Computed values

With rev-vdW-DF2, we obtain for the Cl penetration TS at ScSi(010) (Sc-terminated) (axes c < a < b, 1.7 Cl atoms/nm², between its most stable site on the surface and that 2.15 to 4.3 Å deep) (remark: the saddle leads to a state with a displaced host atom) a frequency ν of the softer of the two Cl vibrations perpendicular to the diffusion path, host held fixed of 164 cm⁻¹ and a wavenumber ν̃ of the higher of two localised Cl modes across the path in a static lattice of 224 cm⁻¹.